DFT results

| compound | system | functional | remark | frozen-atom removal energy (to take neutral F far away with every atom frozen) [eV] |
|---|---|---|---|---|
| Si(100)-(2×1), with one H on each dimer atom, then modified (H replaced by F: 1.7 per nm²) | recoil ejection of F from the surface, kick along the outward normal to the F atom, which has 1 F-Si bond to the surface and is outermost, 1.18 nm² cell at 0 K | HSE06 on r2SCAN geometries | the same calculation in r2SCAN missed its lab check on differences between elements' cohesive energies | 5.71 |